Calculated properties

Task: estimate the HSE result for L12 TiIr3 (Pm-3m) (r2SCAN structure).
Answer: ⟨vF⟩ 7.38 ×10⁵ m/s

Q: What does optB88-vdW//r²SCAN+rVV10 give for MoO2Cl2 adsorbed on Ru(0001) precovered with one monolayer of H in threefold fcc hollows (1.01 nm² periodic slab model) (remark: not checked against measurements)?
A: The molecular ΔE_ads (negative for binding) is -0.50 eV.

Q: What does optB88-vdW//r²SCAN+rVV10 give for the reaction MeSO3H → CH3SO3* + H* (MeSO3H = methanesulfonic acid) on amorphous Si₃N₄ surface with 4.3 NH₂ nm⁻² and 4.3 NH nm⁻² (1.16 nm² periodic slab model) (remark: not checked against measurements; its edge-sharing tetrahedra may be unusually reactive; one patch of a glass that a learned potential made; the slab has a lower form)?
A: The reaction energy to the adsorbed products, relative to the separated reactants is -1.88 eV.

Q: What does LAK ΔSCF on r²SCAN geometries give for an O atom (neighbours Ga at 1.84 Å (which has 5 O), Ga at 1.85 Å (4 O), Ga at 1.94 Å (5 O), Ga at 2.30 Å (5 O)) in amorphous gallium-zinc oxide (5:1 Ga:Zn) (defect-free, melt-quenched sample 2) (remark: not checked against measurements; a learned potential made the glass)?
A: The O 1s chemical shift in binding energy, referenced to the average of all O sites in the defect-free film is -0.09 eV.

Task: estimate the PBE0-D3(BJ)//ωB97X-D3(BJ) result for the gas-phase dissociative ionization e⁻ + SiMe3(OtBu) → SiMe2(OtBu)⁺ + CH3 + 2 e⁻ (remark: not checked against measurements).
Answer: thermochemical onset at 0 K 9.57 eV

Q: What does scalar-relativistic r²SCAN give for an isolated neutral Sc–Tl atom pair (lowest electronic state identified)?
A: The HOMO energy at 1.3 Å is -3.74 eV, the HOMO energy at 1.4 Å is -3.86 eV, the HOMO energy at 1.5 Å is -3.87 eV, the HOMO energy at 1.6 Å is -3.60 eV, the HOMO energy at 1.8 Å is -3.52 eV and the HOMO energy at 2 Å is -3.35 eV.

Task: estimate the r²SCAN+rVV10 result for polar Pca2₁ HfO₂ containing Ca on 3.12% of cation sites together with compensating O-site vacancies on 1.56% of O sites (Hf₃₁CaO₆₃ SQS (one configuration), (111) film, in-plane strain +3% biaxial, single domain, long axis labelled 1, polarization axis labelled 3 with its sense taken from the fluorite parent) (remark: not checked against measurements).
Answer: piezoelectric tensor component e31 -2.77 C/m2, piezoelectric tensor component e32 -1.94 C/m2, piezoelectric tensor component e15 -0.43 C/m2 and piezoelectric tensor component e24 0.74 C/m2

Q: What does r²SCAN-D4//rev-vdW-DF2 give for solid Hf(C5Me5)(C9H13N2)(Me)2 (C9H13N2 has SMILES CC(C)(C)N=Cc1ccc[n-]1) (molecular crystal, space group P21/c, Z = 4 in the primitive cell) (remark: the same calculation in rev-vdW-DF2 missed its lab check on differences between like compounds)?
A: The magnitude of the static lattice energy (vibrations neglected) is 119.1 kJ/mol, the molar enthalpy of sublimation at T = 298 K, taken as the electronic sublimation energy minus 2RT is 114.2 kJ/mol and the van der Waals (D4) contribution to the static-lattice sublimation energy is 81.3 kJ/mol.

Q: What does GGA-PBEsol give for monoclinic (P21/c) ZrO₂ where La and Si occupy 6.25% and 3.12% of the cation sites and compensating vacancies occupy 1.56% of the O sites (zero external stress, random alloy modelled by one Zr₂₉La₂SiO₆₃ SQS) (remark: not checked against measurements; the monoclinic phase is strongly distorted)?
A: The shortest lattice parameter of the pseudocubic cell is 5.183 Å, the median of the three pseudocubic lattice parameters is 5.221 Å and the longest pseudocubic lattice parameter is 5.348 Å.

Q: What does detailed balance with unit sticking on optB88-vdW//rev-vdW-DF2 give for SiF₂I₂ on Si-terminated Mo₅Si₃(110) (remark: the same calculation in rev-vdW-DF2 missed its lab check on binding energies)?
A: The log10 of the desorption rate constant in s⁻¹ at 200 °C is 10.9, the log10 of the desorption rate constant in s⁻¹ at 300 °C is 11.8 and the log10 of the desorption rate constant in s⁻¹ at 400 °C is 12.5.

Q: What does PBE0-D3(BJ)//ωB97X-D3(BJ) give for the gas-phase ion-pair formation e⁻ + Si(NEtMe)(OMe)3 → Si(NEtMe)(OMe)2⁺ + OCH3⁻ + e⁻ (remark: not checked against measurements)?
A: The thermochemical onset at 0 K is 9.22 eV.

Q: What does LAK on r²SCAN geometries give for an In atom (bonded to 5 O; 2.79 Å from the defect) at an O vacancy (charge +2; the missing O was bonded to 2 In and 2 Zn; nearest metals In at 2.4 Å, Zn at 2.7 Å, In at 2.8 Å, Zn at 3.2 Å and In at 3.6 Å) in non-crystalline In–Ga–Zn oxide with [In]:[Ga]:[Zn] = 2:1:2 (remark: such values missed their lab check, which had only other elements; a learned potential made the glass; includes a lasting rearrangement of the glass)?
A: The ¹¹⁵In NMR quadrupolar coupling parameter C_Q is 259 MHz.

Task: estimate the ωB97X-D3(BJ) result for gaseous BCl2⁻ (singlet, anion of: boron dichloride).
Answer: distance from the boron centre to a ligand chlorine atom 1.898 Å and angle Cl-B-Cl 103 deg

Task: estimate the HSE result for wurtzite Al0.67Sc0.33N with Y on 16.7% of the cation sites (stress-free, one quasi-random Al24Sc16Y8N48 cell) (remark: this method missed its lab check).
Answer: theoretical Eg (counting any defect levels) 4.01 eV

Task: estimate the rev-vdW-DF2 on r²SCAN+rVV10 geometries result for the reaction Si-N + HBr → Si-Br + H-N of one molecule with one Si-N bond in amorphous SiCN:H dielectric whose H atomic fraction is 39% (represented by Si₃₆N₂₂C₂₈H₅₄) (for one 1.76 Å bond taken as typical, with N (3-fold coordinated by Si, at 106° and 117° to the bond) displaced from the attacked Si (coordinated to 1 H, 1 N and 2 C)) (remark: the same calculation in r2SCAN+rVV10 missed its lab check on reaction energies; the glass is a bond-switching model).
Answer: ΔrE relative to the infinitely separated molecule and glass, negative if exoergic -0.87 eV

Q: What does r²SCAN with spin–orbit coupling give for antiperovskite Y₃TlC (r2SCAN-optimized geometry) (remark: its Fermi surface is small, so slight doping could change this greatly)?
A: The ρλ at constant λ is 554 ×10⁻¹⁶ Ω m².

Task: estimate the r²SCAN-D4//ωB97X-D3(BJ) result for the W(CO)₄(N₂)⁻ + CO channel of dissociative attachment to W(CO)₅(N₂) in the gas phase (remark: not checked against measurements).
Answer: thermochemical onset at 0 K -0.24 eV

Task: estimate the r²SCAN result for an O atom (bonded to 1 In and 3 Zn; 3.34 Å from the defect) at an O vacancy (charge +2; the missing O was bonded to 2 In and 1 Zn; nearest metals In at 2.2 Å, In at 2.4 Å, Zn at 2.6 Å, Zn at 3.7 Å and Zn at 3.7 Å) in low-density a-InGaZnO₄ (ρ = 5.53 g/cm³) (remark: not checked against measurements; a learned potential made the glass; without the cell's charged background, about 0.2 eV higher per unit of positive charge; with the core hole its sign may differ).
Answer: initial-state O 1s core-level binding energy shift relative to the O average in the defect-free film 0.23 eV and initial-state chemical shift of the O 1s XPS binding energy from the same atom's defect-free value 0.11 eV

Q: What does r²SCAN+rVV10 give for a full inhibitor layer of aniline (bound by aniline → C6H6N* + H*, opening a bond of the surface) on Si(100)-(2×1) surface with one NH₂ and one H per dimer and all NH₂ groups aligned on one side of the row (2.5 molecules per nm² in a 1.18 nm² surface cell) (remark: this method missed its lab check on layers' densities and losses; this layer may not form)?
A: The average energy change of the reaction per molecule is -0.73 eV and the ΔEr of re-attaching the weakest-held molecule is -0.72 eV.

Task: estimate the PW6B95-D3(BJ)//ωB97X-D3(BJ) result for the gas-phase ligand exchange RhCl(CO)2 + Al(C2H5)3 → Rh(C2H5)(CO)2 + Al(C2H5)2Cl (remark: not checked against measurements).
Answer: H(products) − H(reactants) at 298 K -104.0 kJ/mol

Task: estimate the HSE result for fluorine at an interstitial site adjacent to a magnesium-for-silicon substitution (Fᵢ–Mg_Si) in α-quartz SiO₂ (charge -2, spin 1/2, about C1 symmetry, nucleus: O with 1 Si at 1.67 Å and 1 Mg at 2.19 Å, part of the defect and with the most spin).
Answer: p-orbital spin population in the atom's PAW sphere 0.697 electrons

Q: What does r²SCAN-D4/SMD//B3LYP-D4 give for the silicon nitride wet-etch step in which H2O cleaves the Si-N bond of the model cluster SiF₃-NH₂ in aqueous solution (in neat water with 3 additional explicit waters, associative route) (remark: this method missed its lab check)?
A: The ΔGRC relative to isolated reactants (T = 25 °C) is 18.3 kJ/mol, the ΔG of the first intermediate (adduct) vs. separated reactants at 25 °C is 3.6 kJ/mol, the ΔG of the second intermediate vs. separated reactants (adduct, 25 °C) is 4.1 kJ/mol, the Gibbs free energy change for forming the third intermediate (adduct) from the isolated reactants at 25 °C is -52.3 kJ/mol, the ΔG(TS4) vs. separated reactants (Si–N cleavage, 25 °C) is -17.2 kJ/mol and the ΔGPC relative to isolated reactants (T = 25 °C) is -86.9 kJ/mol.

Q: What does ωB97M-V/SMD//B3LYP-D4 with 12 explicit outer waters give for the [Cu(OH)₃(H₂O)]⁻ anion in water (square planar, doublet)?
A: The net intrinsic atomic orbital charge of the outer-sphere water molecules is -0.46 e.

Task: estimate the DD-r²SCAN + one-dimensional multiphonon theory with HSE06 coupling result for an iron-for-indium substitution (Fe_In) in cubic In₂O₃ (6-fold O-coordinated In site, mean distance 2.18 Å, total magnetic moment 3 μB for q = +2 and 4 μB for q = +1, metastable configuration for q = +1) (remark: from an extrapolated curve; other routes probably dominate; depends on where the coupling is taken; such values missed their lab check badly, and real capture can be far faster).
Answer: direct MPE electron capture cross section at 300 K (initial charge +2) 3.8e-23 cm²

Task: estimate the RPBE on rescaled r²SCAN geometries result for a free-standing 1.85 nm thick (100) film of Ag (Fm-3m) (9 atomic layers, 300 K, current along [001]) (remark: not checked against measurements).
Answer: G_ball/W 18.8 G₀/nm, ballistic conductance normalised to cross-sectional area 0.771 ×10¹⁵ S/m², ballistic conductance per unit area relative to bulk 0.937 and bulk-normalized conductivity (CRTA, same τ as bulk) 0.881

Q: What does RPBE//r²SCAN+rVV10 give for the reaction AlBr* + 2 F* → Al vacancy + AlF2Br(g) at a top Al atom (originally bonded to 4 F and 2 O) on amorphous AlOF (in a rebuilt form of the surface, 1.39 nm² cell) (remark: not checked against measurements; one site of one small amorphous model)?
A: The energy change on desorption of the etch product is 2.74 eV.

Task: estimate the rev-vdW-DF2//r²SCAN+rVV10 result for the reaction C4H12NOSi* + H2 → C4H13NOSi + H* at a full inhibitor layer of bis(dimethylamino)dimethylsilane (bound by SiMe2(NMe2)2 + H* → SiC4H12N* + C2H7N; 3.1 per nm²) on amorphous Ta2O5 with 4.7 OH per nm² (1.27 nm² cell) (remark: r2SCAN+rVV10 missed its lab check on layers' densities and losses; an unconfirmed saddle; one patch of a glass that a learned potential made; the slab has a lower form).
Answer: barrier height measured from the adsorbed state 1.66 eV and saddle-point energy relative to the isolated reactants 1.62 eV

Task: estimate the transition-state theory on rev-vdW-DF2//r²SCAN+rVV10 result for methoxo(methyl)bis(methylcyclopentadienyl)hafnium adsorbed on a full inhibitor layer of acetic acid (bound by AcOH + OH* → C2H3O2* + H2O; 6.7 per nm²) on amorphous HfO2 with 6.7 OH per nm² (1.19 nm² cell, gas at 10 Pa) (remark: not checked against measurements; one patch of a glass that a learned potential made; with estimated vibrations).
Answer: log10 of the fractional coverage of physisorbed or chemisorbed intact molecules in equilibrium with the gas at 250 °C, not counting reactions -8.2

Task: estimate the RPBE//rev-vdW-DF2 result for the reaction SiHN(C(CH3)(NCH3))(CH3)* → Me-amd* + SiH* on Co/Si-terminated CoSi(100) (Me-amd: N,N'-dimethylacetamidinate) (remark: not checked against measurements).
Answer: reaction energy with each species adsorbed separately -0.39 eV

Task: estimate the RPBE on r²SCAN geometries result for an extra Rh atom in amorphous Ru50Ti50 (relaxed from the largest voids, mean over sites) (remark: the same calculation in r2SCAN missed its lab check; a learned potential made the glass; single hops understate the barrier to diffusion).
Answer: energy barrier of the most facile single hop 1.17 eV

Task: estimate the r²SCAN-D4/SMD//B3LYP-D4 with no outer waters result for the aqueous conversion of [Zr(NO3)(OH)(H2O)5]²⁺ (dodecahedral, singlet, ligand bound by 2 O) to [Zr(NO3)(OH)(H2O)4]²⁺ (pentagonal bipyramidal, singlet, ligand bound by 2 O) (balanced by liquid water; ligand, in any protonation state: nitrate) (remark: not checked against measurements).
Answer: standard-state Gibbs free energy change (25 °C) 4.8 kJ/mol

Q: What does B3LYP-D4/C-PCM give for the first transition state in the aqueous cleavage of the Si-C bond of Si(OH)3-C≡CH (a cluster model of a low-k film, as made or after a plasma) by water (3 further explicit waters, in pure water, associative path; at this point: Si-O forms and 2 H transfers)?
A: The length of the Si–C bond to the leaving group is 1.872 Å, the absolute value of the imaginary frequency is 660 cm^-1, the length of the forming Si–O bond is 1.818 Å and the ∠(forming bond, bond to LG) is 87 deg.